Calculated properties

Formula & Case & Theory & Remark & Result \\
\hline
Ge(100) (clean, p(2×2), buckled dimers) & etch step COF2(g) → COF (on 1 Ge) + F (on 1 Ge) (COF2 breaking its C-F bond), 1.28 nm² surface cell & rev-vdW-DF2//r2SCAN+rVV10 & not checked against measurements; the path starts from an adduct; the saddle covers only a later part of the step & activation energy from the adsorbed state 0.21 eV; transition-state energy relative to the separated reactants -0.23 eV; effective activation energy E$_a$,eff (greatest rise from any state to any later state) 0.21 eV \\
bare, unpassivated ($\bar{1}$11) surface of the monoclinic polymorph of ZrO$_2$ & C atom (bonded to 2 H, C and Zn, and to Zr of the surface) of intact adsorbed ZnEt2, areal coverage of 0.75 per square nanometer & PBEsol ΔSCF on r2SCAN+rVV10 geometries & its lab check passed, but had no case like this & C 1s core ionization energy (relative to the vacuum level of the surface with no adsorbate, calibrated using one experimental peak) 288.68 eV \\